Simulation summary

K2SrMgCl6 (P21/c) by r2SCAN+rVV10 shifted to the HSE06 gap => lowest photon energy with direct absorption coefficient α_dir ≥ 1 μm⁻¹ 6.90 eV, calculated absorption onset relative to the band gap 0.05 eV, lowest photon energy with direct absorption coefficient α_dir ≥ 10 μm⁻¹ 7.57 eV, α_direct at λ = 589 nm 0.00 per μm, maximum theoretical PV efficiency for a 0.5-micrometer-thick absorber (direct absorption only) 0.0 %